Calculated properties

* the gas-phase dissociative electron attachment e⁻ + TeCl(NiPr2) → Te(NiPr2) + Cl⁻: r²SCAN-D4//ωB97X-D3(BJ) (remark: not checked against measurements) thermodynamic threshold (T = 0 K) -0.85 eV
* the third transition state in the aqueous cleavage of the Si-O bond of SiF3-OSiH3 (a cluster model of SiO2) by HF, 2 further explicit waters, etchant at 1 mol/L, associative path; at this point: Si-O breaks: B3LYP-D4/C-PCM interatomic distance r(Si-O) for the bond to the departing group 2.925 angstrom, imaginary-mode frequency ν_i (magnitude) 64 cm-1
* hydroxylated m-ZrO2(-111) at a bridging OH coverage of 4.5 nm⁻², surface O atom (bonded to H and Zr, and to Hf of the adsorbate; 0.4 Å above the adsorbate-free surface's top heavy atom) beside intact adsorbed HfCp(NMe2)3, adsorbed at an areal density of 0.75/nm²: r²SCAN+rVV10 (remark: partly dissociated, with a bond stretched by over 18%; at best metastable, as a reacted form is lower; a bond of the surface opens) d(O–H) 0.98 angstrom, d(O–Zr) 2.11 angstrom, substrate–adsorbate bond distance d(O–Hf) 2.09 angstrom
* SiH2Cl adsorbed on Ni/Si-terminated NiSi(111) precovered with 6.9 Cl per nm², 1.16 nm² cell: rev-vdW-DF2 net adsorbate charge (Bader partitioning of the electron density) 0.09 e, ΔΦ (after minus before adsorption) -0.07 eV, upper end of the adsorbate's harmonic vibrational spectrum 2188 cm-1